HSE06 run on Na4GeO4 in P-1, No. 2 finished: theoretical minimum direct band gap = 4.75 eV
r²SCAN run on Pd6CaNaGe in R3m, No. 160 finished: volume per atom = 17.6 A^3/atom
r²SCAN run on FeInO4H2 in Cc, No. 9 finished: D_calc = 5.34 g/cm³, energy relative to competing phases = 40 meV atom⁻¹, cohesive energy E_c = 4.37 eV atom⁻¹
PBE run on GaPd2La in Cmcm, No. 63 finished: shear elastic modulus = 26 GPa, Young's modulus of elasticity = 71 GPa
PBE run on LiNa2Sb in Cmcm, No. 63 finished: ΔH_f = -0.45 eV atom⁻¹
r2SCAN+rVV10 run on LuBi(PO4)2 in I-4m2 finished: D_calc = 6.53 g/cm³, energy relative to competing phases = 37 meV atom⁻¹, cohesive energy E_c = 5.78 eV atom⁻¹
r2SCAN+U+rVV10 run on CoY6I11 in P-1, No. 2 finished: net magnetic moment μ = 0.00 μB per atom
r2SCAN+U run on UCoBa2O6 in Fm-3m, No. 225 finished: volume per atom = 14.8 A^3/atom
r²SCAN run on AlIr2Zr3 in Fd-3m, No. 227 finished: net magnetic moment μ = 0.00 μB per atom
r²SCAN run on scheelite TmLiF4 (remark: 4f moments left out) finished: net magnetic moment μ = 0.00 μB per atom
r²SCAN run on PtCs4CN2 in P4/mmm, No. 123, spin polarisation off finished: volume per atom = 29.7 A^3/atom
HSE06 run on CuLi3S2 in P-4m2, No. 115 finished: theoretical minimum direct band gap = 3.33 eV
r2SCAN+U run on NdFe3B4O12 in R32, No. 155 finished: D_calc = 4.45 g/cm³, energy relative to competing phases = 15 meV atom⁻¹
r2SCAN+U+rVV10 run on WNiRbCl6 in Pmma, No. 51 finished: D_calc = 3.50 g/cm³
PBE run on hexagonal Laves phase Fe2Sc in P63/mmc, No. 194 finished: D_calc = 6.19 g/cm³, energy relative to competing phases = 21 meV atom⁻¹, cohesive energy E_c = 4.91 eV atom⁻¹, density of states at the Fermi level = 0.74 per eV per atom
r²SCAN run on Fe3Mn3SiP2 in P-62m, No. 189 finished: net magnetic moment μ = 1.52 μB per atom
r2SCAN+rVV10 run on TiCrO4 in Cmmm, No. 65 finished: density of states at the Fermi level = 0.11 per eV per atom
r²SCAN run on Zr5Ge3 in P63/mcm, No. 193 finished: D_calc = 7.04 g/cm³, energy relative to competing phases = -12 meV atom⁻¹, cohesive energy E_c = 5.89 eV atom⁻¹, density of states at the Fermi level = 0.42 per eV per atom [measured: density = 7.29 g/cm³ (Mn5Si3 type, x-ray density)]
r²SCAN run on Tl3VO4 in Pmn21 finished: ΔH_f = -1.68 eV atom⁻¹
r²SCAN run on CuPd2Ge in Fm-3m, No. 225 finished: theoretical energy gap = 0.00 eV
r²SCAN run on NiNa2KO2 in I4/mmm, No. 139 finished: volume per atom = 16.2 A^3/atom
r2SCAN+U+rVV10 run on TcVBr6 in P31m, No. 157 finished: volume per atom = 28.1 A^3/atom
r2SCAN+rVV10 run on AlF3·H2O in Cm, No. 8 finished: ΔH_f = -2.67 eV atom⁻¹
r²SCAN run on Zn2Rh in I41/amd, No. 141 finished: D_calc = 9.54 g/cm³, energy relative to competing phases = 27 meV atom⁻¹, cohesive energy E_c = 3.20 eV atom⁻¹, density of states at the Fermi level = 0.35 per eV per atom